Computed values

- tetragonal KSr5Ti4NbVN12 [P4mm, no. 99]: r²SCAN average volume per atom 14.7 A^3/atom
- CuNiO3 [R-3], (01-12) surface: r²SCAN specific surface energy 1.02 J m-2
- orthorhombic MoO3 (molybdenum(VI) oxide) [Cmcm, no. 63], ISPIN = 1: r2SCAN+rVV10 density 4.23 g/cm3, atomization energy per atom 5.71 eV atom⁻¹ [experimental value: MoO3 (Pnma): density 4.696 g/cm³ (299 K); MoO3 (rhombic, Pnma): cohesive energy 5.5367 eV per atom (0 K)]
- orthorhombic LuMoO3 [Pnma, no. 62]: r²SCAN magnetization M 0.00 Bohr magnetons per atom
- triclinic K2Nb4O11 [P1, no. 1]: r²SCAN magnetization M 0.00 Bohr magnetons per atom
- tetragonal Mn2SiO5 [I41/a, no. 88], (001)-oriented surface: r²SCAN specific surface energy 0.89 J m-2
- orthorhombic TiSi2N4 [Pbca, no. 61]: r²SCAN average volume per atom 10.4 A^3/atom
- monoclinic La2Si2O7 (lanthanum disilicate) [C2/m, no. 12]: HSE06 calculated energy band gap 6.27 eV